Simulation summary

| Crystal | Space group | Theory | Result | experiment |
|---|---|---|---|---|
| CsLiO | I4/mmm, no. 139 | r2SCAN+U | D_calc 3.56 g/cm³; energy relative to competing phases 106 meV atom⁻¹ | - |
| Rb2GaBrF4 | P4/mmm, no. 123 | r2SCAN+rVV10 | D_calc 4.32 g/cm³; energy relative to competing phases 15 meV atom⁻¹; cohesive energy Ec 4.00 eV per atom | - |
| RbVTeO6 | C2, no. 5 | r2SCAN meta-GGA | D_calc 4.76 g/cm³; energy relative to competing phases 13 meV atom⁻¹; cohesive energy Ec 4.61 eV per atom | - |
| Rb6CdBr8F32 | P422 | r2SCAN+rVV10 | D_calc 3.62 g/cm³; energy relative to competing phases 23 meV atom⁻¹; cohesive energy Ec 2.66 eV per atom | - |
| TiTc3 | I4/mmm | r2SCAN meta-GGA | D_calc 9.77 g/cm³; energy relative to competing phases 55 meV atom⁻¹; cohesive energy Ec 6.13 eV per atom; Fermi-level density of states 0.86 per eV per atom | - |
| LiOsAl2 | P4/mmm, no. 123 | r2SCAN meta-GGA | D_calc 7.45 g/cm³; cohesive energy Ec 4.62 eV per atom; Fermi-level density of states 0.206 per eV per atom | - |
| Y2Ag | I4/mcm | r2SCAN+rVV10 | D_calc 5.78 g/cm³; cohesive energy Ec 4.11 eV per atom; Fermi-level density of states 0.84 per eV per atom | - |
| CsP2 | P21/m | r2SCAN+rVV10 | D_calc 2.96 g/cm³; energy relative to competing phases 80 meV atom⁻¹; cohesive energy Ec 3.12 eV per atom; Fermi-level density of states 0.20 per eV per atom | - |
| ordered Sn0.5Ge0.5Te | R3m, no. 160 | r2SCAN+rVV10 | D_calc 6.27 g/cm³; energy relative to competing phases 23 meV atom⁻¹; cohesive energy Ec 3.28 eV per atom | - |
| aphthitalite (K1.5Na0.5SO4) | - | r2SCAN meta-GGA | D_calc 2.73 g/cm³; energy relative to competing phases -4 meV atom⁻¹; cohesive energy Ec 4.34 eV per atom | density = 2.7 g/cm³ (glaserite (aphthitalite)) |
| PbFCl-type LaOCl | - | r2SCAN meta-GGA | D_calc 5.36 g/cm³; energy relative to competing phases -206 meV atom⁻¹; cohesive energy Ec 6.20 eV per atom | density = 5.41 g/cm³ |
| Sr2H2(BH4)I | R3m, no. 160 | r2SCAN meta-GGA | D_calc 2.90 g/cm³; cohesive energy Ec 3.18 eV per atom | - |